Li6NCl3(11-20) surface (P-3m1, no. 164) (7.2 Å film) was studied in r2SCAN+D3(BJ), where its ionization potential equals 3.61 eV. A sheet of HfCu2Se3 (P2_1/m, no. 11) (1 layer) was studied in rVV10, where its ionization potential equals 4.89 eV. Within DFT-HSE06, the (100) surface of CdSnWO6 (P42nm) (9.7 Å film) is found to have an ionization potential of 8.69 eV. Within HISS, Ge substituting for Ga in a sheet of GaSF (1 in 12) is found to have an ionization potential of 7.33 eV. The (110) surface of MgZnS2 (Pmn21) (10.1 Å film) was studied in DFT-r2SCAN, where its ionization potential equals 6.37 eV. ordered Mg0.5Cd0.5S(010) surface (Cm, no. 8) (6.1 Å film) was studied in DFT (LDA), where its ionization potential equals 5.96 eV. Within DFT-HSE06, MgLiCl2Br(010) surface (P2_1/m, no. 11) (9.4 Å film) is found to have an ionization potential of 7.81 eV. Sn5BaTe6(010) surface (C2/m, no. 12) (20.4 Å film) was studied in sX-LDA, where its ionization potential equals 5.15 eV.